First-principles data

Compound, Space group, Case, Method, Remark, Phonon thermal conductivity at 200 K [W/m-K], Phonon thermal conductivity at 400 K [W/m-K], Phonon thermal conductivity at 600 K [W/m-K]
zinc-blende GeSi, F-43m, "Zr on Ge's site, ordered model, neutral, Zr relaxed off the site, 1e20 defects/cm³", r2SCAN + T-matrix and Boltzmann transport, "this method missed its lab check; the real, disordered material conducts heat much less well", 58.0, 34.9, 26.7
zinc-blende GaAs, F-43m, "palladium substitutional on gallium, charge state -1, free-carrier scattering neglected, defect concentration 1 × 10²⁰ cm⁻³", r2SCAN + T-matrix and Boltzmann transport, "this method missed its lab check on dopants that give free carriers; the defect's scattering is probably a little low; rough, as its electronic state depends on the k-points; rough, as an atom is too loosely held to be harmonic; sensitive to a small gap between the defect's levels", 25.1, 15.4, 11.2
4H-SiC, P63mc, "Y on C's site, 4H polytype, quasi-cubic (k) C site, charge +3, Y relaxed off the site, like an interstitial beside a vacancy, no free-carrier scattering, 1e20 defects/cm³, averaged over directions", PBEsol (partly with r2SCAN force constants) + T-matrix and Boltzmann transport, "the same calculation in r2SCAN missed its lab check on dopants that give free carriers; the defect's scattering is probably a little low; from a small supercell, whose images affect the defect strongly; sensitive to a small gap between the defect's levels", 175, 87.7, 64.2
alpha-Al2O3, R-3c, "zinc substitutional on aluminum, direction-averaged, q = -1, n_def = 1e20 cm⁻³, carrier-phonon scattering not included", HSE06 (partly with r2SCAN force constants) + T-matrix and Boltzmann transport, the same calculation in r2SCAN missed its lab check on dopants that give free carriers; the defect's scattering is probably a little low, 51.3, 22.0, 14.7